DFT results

| Compound | Symmetry | Functional | Density ρ [g/cm³] | Signed distance to the hull of all other phases (positive above) [meV/atom] | Energy of cohesion [eV per atom] |
|---|---|---|---|---|---|
| tetragonal hafnium cobalt rhodium antimonide Hf2CoRhSb2 | I-42d, tetragonal | DFT (r2SCAN) | 10.87 | 13 | 5.53 |